DFT results

We ran r2SCAN on Cu at the [1-100](11-21) STGB in hcp Ru (tilt axis [1-100], boundary plane (11-21)) (most compressed Ru substitutional site, solute coverage 1/0.84 nm⁻²) (remark: this method missed its lab check) and found that its energy of the segregated solute minus that of the solute on a substitutional site in bulk Ru is -0.23 eV.